When the Os-In-Ga compound OsInGa2 (space group No. 113) is calculated with HSE, the computed band-gap energy is 0.62 eV.
When Ti6Sb2N (space group No. 164) is calculated with r²SCAN, the computed band-gap energy is 0.00 eV.
We ran r²SCAN on the V-Ni-Ga compound VNi6Ga (space group No. 123) and found that its computed band-gap energy is 0.00 eV.
When Zr3Te4S (space group No. 166) is calculated with r²SCAN, the computed band-gap energy is 0.00 eV.
We ran DD-RSH-CAM with spin-orbit coupling on TlInCl2 (thallium indium chloride) (space group No. 11) and found that its computed band-gap energy is 2.39 eV.
We ran HSE on Rb3(OH)3·2H2O (space group No. 6) and found that its computed band-gap energy is 5.54 eV.
When potassium acid sulfate (space group No. 76) (start: r²SCAN) is calculated with GW (G0W0@r2SCAN), the computed band-gap energy is 9.44 eV.
We ran HSEsol on Rb2BiCuCl6 (space group I4/m) and found that its computed band-gap energy is 2.27 eV.